Calculated properties

r2SCAN+rVV10 run on hydroxylated α-cristobalite SiO2(101) (single silanols, 4.9 OH/nm²), reaction O-BCl(OH)* + H2O → O-B(OH)2* + HCl (co-reactant's ligand exchange; following O-H* + BCl3 → O-BCl2* + HCl and then O-BCl2* + H2O → O-BCl(OH)* + HCl; the grafted B is bonded to one O of the surface), 1.63 nm² supercell finished: highest occupied orbital energy E_HOMO of the unreacted slab (vacuum level at zero) = -8.22 eV, slab LUMO energy relative to vacuum before the reaction step = -1.65 eV, change in outward electric dipole moment per cell on forming the activated complex from the unreacted surface = -0.05 e Å